MACE-MPA-0 (machine-learned potential) gives W3Re (Immm) (+1.5% uniaxial strain along [001]) (remark: without LO-TO splitting) a top optical phonon of 178 cm-1.

PET-OMat-S (machine-learned potential) gives In₂CS (#156) (remark: without LO-TO splitting) a top optical phonon of 505 cm-1.